r2SCAN+rVV10 run on (10-11)-oriented trigonal BaCa2Sb2 surface in #164, outermost layer Ca, subsurface Sb, from the bulk band edges finished: electron affinity = 2.15 eV
r2SCAN run on baddeleyite (ZrO2), F–C defect pair (FO–CO) (remark: the host may rearrange around C_O(+4)) finished: binding energy (positive if they attract) (C_O(+4) + F_O(+1) → C_O–F_O(+5)) = -0.24 eV
r2SCAN run on chalcopyrite BeGeAs2, self-trapped hole (STH) (remark: no self-trapped carrier was found) finished: trapping energy = 0.00 eV
HSE06 run on (001)-oriented monoclinic La2CuS4 surface in #14, outermost layer S, subsurface Cu, from the bulk band edges finished: electron affinity = 3.80 eV
r2SCAN with HSE06 band edges run on Ca5ZnO6 in C2/m, Ni on Zn's site, in the growth that favours it most finished: formation energy with Fermi level in mid gap = 0.00 eV
r2SCAN run on tetragonal SrTiO3 in #99, neutral Ti vacancy defect (VTi), under titanium-rich conditions finished: unrelaxed formation energy = 17.66 eV, change of net moment = 2 μB
r2SCAN run on (100)-oriented tetragonal MnFe2AuN surface in #123, outermost layer MnFeN, subsurface FeAu finished: work function = 4.00 eV
HSE06 run on forsterite (Mg2SiO4) in #62, interstitial H atom (H_i) finished: transition level above valence band (+1/-1) = 4.46 eV, transition level below conduction band (+1/-1) = 2.23 eV